Calculated properties

We ran HSE06 on anti-rutile Ti₂N and found that its density of states N(E) averaged over approximately E_F ± 0.2 eV is 0.356 states/eV per atom.
We ran GFN1-xTB (tight binding) on SnSi₃Ge₆ (Cm, no. 8) (at 8 GPa) and found that its atomic volume is 22.2 Å³/atom.